| crystal | space group | functional | result |
|---|---|---|---|
| MoTlOCl₄ | C2 | rVV10 | enthalpy of formation -1.38 eV/atom |
| Cs₂TaOCl₅ | I4mm | SevenNet-l3i5 (machine-learned potential) | average volume per atom 32.4 Å³/atom |